CuSc₂O (space group R3m), +1.5% (0001) biaxial strain by r2SCAN+rVV10 -> electronic density of states near the Fermi level (within about 0.2 eV) 0.653 states/eV per atom, mean Fermi speed 2.376 10⁵ m/s, E_strained − E_unstrained 4.169 meV atom⁻¹, average in-plane stress (tensile positive) 2.961 GPa